PBEsol on HSE06 geometries gives the Mg_Al-Mg_Al associate in θ-Al₂O₃ (C2/m) (charge +1, spin 3/2, on the Al site with 4 O at a mean 1.77 Å and the Al site with 6 O at a mean 1.93 Å, about C1 symmetry, nucleus: Al with 6 O at 1.88 to 1.93 Å, 1.88 Å from the atom with the most spin) a ²⁷Al quadrupolar coupling constant of 2.44 MHz and a spin density integrated over the atom's Voronoi cell of -0.005 electrons.
LC-ωPBE-D3(BJ)/SMD//B3LYP-D4 gives the aqueous cleavage of the Si-H bond of SiH2(OH)-H by water (3 further explicit waters, in pure water, an alternative to the lowest path found, direct path with no adduct) (remark: this method missed its lab check) a ΔG‡(25 °C, largest rise from reactants or any earlier minimum) of 109.1 kJ/mol.
r2SCAN+rVV10 gives the reaction Se-Se + HCl → Se-Cl + H-Se of one molecule with one Se-Se bond in non-crystalline GeSe₂ (at one typical 2.35 Å bond, attacked Se bonded to 1 Se and 1 Ge, leaving Se bonded to 1 Se and 1 Ge at 96° to the bond) (remark: a learned potential made the glass; the attacked bond doesn't fully break) a zero-point vibrational energy correction to the reaction energy (isolated molecule and bare glass as reactants) of 0.04 eV.
RPBE on r2SCAN+rVV10 geometries predicts that a polar Pca2_1 Hf₀.₅Zr₀.₅O₂(001) slab between the N faces of two TiN(111) electrodes shorted together (8 cation planes thick, ordered alloy, rock-salt TiN strained to fit the film, abrupt single-domain model, polarization counted from cubic fluorite, with 1 O removed for each outermost cation at its top interface, polarized toward the top interface) (remark: not checked against measurements; an electrode reconstructed; an electrode reconstructed in the reference capacitor) has a change in the top electron barrier on going from the stoichiometric to the off-stoichiometric interface of -3.41 eV.
r2SCAN meta-GGA gives N on O's site in amorphous InGaZnO4 (charge +1, as N bonded to an O, with O bonded to In at 2.12 Å, In at 2.16 Å, and N bonded to Ga at 1.95 Å, Ga at 1.96 Å, In at 2.27 Å) (remark: a learned potential made the glass) an O-N bond length of 1.519 Å, a maximum harmonic wavenumber ν̃_max of the defect atoms, host held fixed of 777 cm^-1, a QTAIM charge of that O atom of -0.88 e and a QTAIM charge of that N atom of -0.92 e.
rev-vdW-DF2 on r2SCAN+rVV10 geometries predicts that the reaction W-O + NH3 → W-NH2 + H-O of one molecule with one W-O bond in non-crystalline WO₃ (for one 1.69 Å W–O bond taken as typical, the attacked W having 6 O neighbours and the leaving O having 1 W neighbours) (remark: barely checked against measurements; a learned potential made the glass; other bonds change too; its cells are open ones, with large voids; probably about 0.2 eV too low, to judge by coupled cluster on molecules; the search is unsure in glasses with a metal; includes the molecule's move from another atom, where it may react more easily; the attacked bond doesn't fully break) has a ΔE‡ relative to the molecule's lowest minimum beside the bond of 2.11 eV.
r2SCAN meta-GGA gives a Si dangling bond (backed by three Si, a centre of the Pb family) with added O near the interface of SiO₂/Si(001) (model 3) (0.9 angstroms inside the silicon from interface 1) (remark: one site in one model; the site was built around H, so may be tight; a lower structure may be missing; the passivant also bonds to other atoms; includes a wider rearrangement of the stack; its rebonding leaves an atom further out short of a bond; not checked against measurements) a ΔE_rxn for passivation (ref. molecular O₂, E_F at Si midgap, neg. = exothermic) of -4.88 eV and a H₂O-based passivation reaction energy with H₂ by-product (negative if exothermic), Fermi energy at mid-gap of silicon of -2.39 eV.
optB86b-vdW on r2SCAN geometries predicts that Y diffusion via vacancies in palladium silicide Pd₂Si (P6̄2m) (Pd-site species + V_Pd pair, chemical-potential range cut off by elemental precipitation or spontaneous vacancies, stability against other compounds not imposed) (remark: the same calculation in r2SCAN missed its lab check; diffusion in real samples may be far faster) has an activation energy for diffusion including vacancy formation in the palladium-rich limit of 2.66 eV and an activation energy for diffusion including vacancy formation in the silicon-rich limit of 1.65 eV.
ωB97X-D3(BJ) predicts that the gas-phase reaction Hf(CH3)2Cp2 + SiH3OSiOSiH3 → Hf(Si(CH3)(OSiH3)2)(CH3)Cp2 (second reactant: a molecular model of a twofold Si, which is a silylene; surface modeled: silica) has an entropy of reaction at 298 K and 1 bar of -183.4 J/(mol K) and a zero-point energy correction to the reaction enthalpy of 8.4 kJ/mol.
r2SCAN meta-GGA predicts that zinc blende GaN with Ca on 16.7% of the cation sites and Nb on 8.33% of the cation sites (stress-free, one quasi-random Ga36Ca8Nb4N48 cell) (remark: the same calculation in HSE06 missed its lab check) has a calculated bandgap energy (counting any defect levels) of 0.98 eV.
PBEsol on rescaled r2SCAN geometries gives a freestanding nanowire (growth direction [100], diameter 1.17 nm) of Au-Al compound AuAl₂ (Fm3̄m) (wire stoichiometry Al₂₄Au₁₂, 36 atoms in the 1D unit cell, temperature 300 K, axial current flow) (remark: not checked against measurements; partly reconstructed from the ideal cut) a ballistic conductance for a Fermi level shift of -0.2 eV of 7.88 G₀, a ballistic conductance for a Fermi level shift of -0.1 eV of 8.98 G₀, a ballistic conductance for a Fermi level shift of +0.1 eV of 6.79 G₀ and a ballistic conductance for a Fermi level shift of +0.2 eV of 6.83 G₀.
TASK gives interstitial H near the Al₂O₃/Ge(001) interface (0.2 Å into the Ge from interface 1, the upper (001) face of Ge against Al2O3, bonded to 1 O at charge +1, bonded to 1 Ge at charge -1) (remark: one site in one model; one charge is only metastable; not converged with the cell's size; its depth differs with its charge; the same calculation in HSE06 missed its lab check) a Fermi energy relative to the Ge VBM at which charge states +1 and 0 are equally stable of 1.38 eV.
HSE06 hybrid DFT gives Si on Sb's site in zinc-blende GaSb (F-43m) (in its lowest form at each charge) (remark: not checked against measurements) an isotropic elastic dipole in charge state -1 with the Fermi level at the VBM (positive for lattice expansion) of -5.4 eV.
r2SCAN on r2SCAN+rVV10 geometries gives the adsorbed product of the step O-H* + Hf(NMe2)4 → O-Hf(NMe2)3* + HNMe2 on hydroxylated m-ZrO₂(001) at a bridging OH coverage of 7.5 nm⁻² (areal coverage of 0.93 per square nanometer) (remark: the product may have lower forms) a change in vacuum level on adsorption (after minus before) of -0.36 eV.
r2SCAN+rVV10 predicts that layered hexagonal GaN co-doped with 16.7 cat% Mg and 16.7 cat% Zr, held flat (film constrained in plane to the (0001) net of the wurtzite phase, equibiaxial strain +2%, alloy modeled by one Ga₃₂Mg₈Zr₈N₄₈ SQS) has an ECN of N of 3.5 and a mean bond distance of N to its bonded neighbours of 1.962 Å.
r2SCAN meta-GGA predicts that Mg on Hf's site next to W on Hf's site in monoclinic HfO2 (P21/c) (in its lowest form at each charge) (remark: not checked against measurements) has a ΔV_rel (q = -2, E_F = E_V) of 0.2 Å3 and a relaxation volume for q = -2, E_F at the CBM of -1.5 Å3.
r2SCAN+rVV10 gives a Sn adatom on Re(0001) a d_min(adatom–Re) at the lowest-energy adsorption site of 2.78 Å, a height above the topmost atom of the clean surface at the most stable adsorption site of 2.30 Å, a Bader charge at the most stable site of 0.29 e, an absolute Hirshfeld spin moment of the adatom at its most stable site of 0.00 Bohr magnetons and a hcp versus fcc hollow energy difference, hcp minus fcc of 0.134 eV.
HSE06 ΔSCF predicts that a Si atom (bonded to 5 O at 1.66 to 1.80 Å; 2.6 Å from the defect's centre; 0.5 Å into the amorphous SiO2 from the interface) at an O vacancy (charge +2; 2.0 Å into the amorphous SiO2 from the interface) in a stack of monoclinic HfO2(001) on amorphous SiO2 (remark: atoms' shifts narrowly missed their lab check; one small model of the interface; atoms move off their sites; the frozen core made Si's shifts 12% too large in test molecules) has a Si 2p CLS vs. mean BE inside defect-free a-SiO₂ of 0.06 eV.
r2SCAN+rVV10 predicts that V_O near the SiO₂/4H-SiC interface, polar (0001) and (000-1) faces (1.2 Å into the amorphous SiO2 from interface 2, the C face, (000-1), of 4H-SiC against SiO2, total charge 0, reaction: among the atoms of Si-Si + H2, a step that breaks H-H and forms Si-H and Si-H) (remark: one path at one site in one model; not checked against measurements) has an energy difference between final and initial states, E_f − E_i of -1.98 eV.
r2SCAN meta-GGA gives the point defect Se_Ge in α-Ge (most stable geometry for each charge state) a (+1/0) thermodynamic transition level above the valence band edge of 0.23 eV, a rate of change with pressure of E_T − E_V for the (+1/0) level of 25 meV/GPa and a pressure coefficient of the depth of the (+1/0) charge transition level below the conduction band edge of 22 meV/GPa. Experiment gives Ge (Fd-3m) a defect level below the conduction band of 0.3 eV (for Se, donor).
r2SCAN+rVV10 predicts that the reaction Si-O + HCl → Si-Cl + H-O of one molecule with one Si-O bond in amorphous SiO2 of low density (at one 1.62 Å bond picked for a low transition state, with the attacked Si bonded to 4 O, and the leaving O to 2 Si at an angle of 129° to the bond, in the product) (remark: the glass is a bond-switching model; the attacked bond doesn't fully break) has a separation between the Si under attack and the departing O of 1.85 Å, a distance of the molecule's chlorine atom from the attacked silicon atom of 2.19 Å, a Cl(molecule)–H(transferred) distance of 2.12 Å and a distance between the leaving O and the transferred H of 0.99 Å.
ωB97X-D3(BJ) predicts that the protonolysis reaction SiHCl₃(g) + PH₃(g) → PH₂SiHCl₂(g) + HCl(g) has an entropy of activation at 298 K with respect to the free reactants (singlet channel, 1 bar standard state) of -136.1 J/(mol K) and a zero-point energy of the singlet transition state relative to the separated reactants of 0.3 kJ/mol.
DFT (PBEsol) predicts that the band of the N-H stretch of NH bonded to C and two Mo (one mode per cell) at the reacting site after the step aniline → NHPh* + H* (aniline dissociates at a bond to H) on uncovered (110) face of molybdenum (simulation cell of 1.1 nm²) (remark: the product may have lower forms) has an average length of the bonds undergoing the stretching vibration of 1.030 Å.
LAK on r2SCAN geometries gives an O atom (neighbours Ga at 1.91 Å (which has 4 O), Ga at 1.98 Å (4 O), In at 2.19 Å (5 O), In at 2.26 Å (6 O); 2.0 Å from the defect) at an O vacancy (charge +2; the missing O was bonded to 1 In and 2 Ga; nearest metals Ga at 1.8 Å, In at 2.4 Å, Ga at 2.7 Å, Ga at 3.2 Å and In at 3.6 Å) in amorphous In-Ga-Zn-O (In:Ga:Zn = 1:1:2) (remark: such values missed their lab check; a learned potential made the glass) a ¹⁷O QCC (C_Q) of -2.19 MHz and an electric-field-gradient (EFG) asymmetry η of 0.56.
RPA@PBEsol//r2SCAN+rVV10 gives the reaction H2O(g) → O(surface) + H2(g) on O/GaAs(110) with 4.4 O atoms nm⁻² adsorbed on the originally clean surface (cell area 1.35 nm²) (remark: r2SCAN+rVV10 missed its lab check on metals; a rebuilt layer, which a real surface needn't reach) an average reaction energy from zero to this coverage of -0.08 eV.
r2SCAN+rVV10 predicts that layered hexagonal AlN co-doped with 8.33 cat% Mg and 8.33 cat% Si, held flat (film constrained in plane to the (0001) net of the wurtzite phase, equibiaxial strain -2%, alloy modeled by one Al₄₀Mg₄Si₄N₄₈ SQS) has an ECN of N of 3.3 and a mean bond distance of N to its bonded neighbours of 1.777 Å.
HSE06//r2SCAN+rVV10 predicts that an isolated Bi adatom on H-terminated Si(100)-(2×1) (one H per dimer atom) (remark: the same calculation in r2SCAN+rVV10 missed its lab check on barriers) has a lowest hopping diffusion barrier of 1.904 eV.
optB88-vdW//rev-vdW-DF2 predicts that the reaction WH2Cp2(g) + 20 O3(g) → W(s) + 10 CO2(g) + 6 H2(g) + 20 O2(g) (remark: this method missed its lab check, putting depositions too far uphill) has an electronic contribution to the reaction energy of -68.40 eV, a ΔG at 200 °C with each gas at 1 bar of -78.70 eV, a ΔG at 300 °C with each gas at 1 bar of -80.74 eV and a ΔG at 400 °C with each gas at 1 bar of -82.75 eV.
HSE06 hybrid DFT gives the Ga_Mg-v_O associate in rocksalt MgO (most stable geometry for each charge state) (remark: not checked against measurements) a min eig(P_ij), elastic dipole tensor, q = -1, E_F − E_VBM = 0 (positive for expansion) of 13.2 eV, an intermediate principal component of the defect elastic dipole in charge state -1, Fermi energy at the valence-band maximum, positive for a defect that expands the host of 16.2 eV and a maximum eigenvalue of the elastic dipole tensor P_ij for q = -1 and E_F = E_VBM (positive = expansive) of 16.2 eV.
rev-vdW-DF2 predicts that P absorbed at a subsurface interstitial site of the Mo/Si-terminated tetragonal MoSi₂(110) surface (1.9 P nm⁻², minimum-energy site for 2.15 Å ≤ depth ≤ 4.3 Å) (remark: metastable, as a structure with a displaced host atom lies over 1 eV lower) has a lowest of three vibrational eigenfrequencies with only the P atom free to move of 201 cm^-1, an intermediate frequency among the three frozen-host vibrational modes of the phosphorus atom of 332 cm^-1 and a P vib. freq. (fixed host, max. of 3 modes) of 570 cm^-1.
HSE06 hybrid DFT predicts that the N_O-v_In associate in cubic In₂O₃ (In sublattice position coordinated by 6 O atoms, mean separation 2.19 Å, total spin magnetization 1 μB (charge state +1), 2 μB (charge state 0), metastable state of the +1 defect) (remark: one charge is never the lowest (negative U); the host also self-traps holes; from an extrapolated curve; such barriers missed their lab check, and real ones can be far lower) has a ΔE_b for hole capture, q = 0 (classical, from potential energy curves along the configuration coordinate) of 0.06 eV and a nonradiative hole capture barrier in the Marcus approximation, charge state 0 before capture of 0.03 eV.
r2SCAN meta-GGA predicts that the Zn_Ga-Hᵢ associate in zincblende GaP (F4̄3m) (charge 0, atom: P with 1 H at 1.41 Å and 3 Ga at 2.36 Å, 1.4 Å from the defect) has a ground-state Bader charge of P of -0.07 e and a change in P Bader charge relative to the perfect crystal of 0.73 e.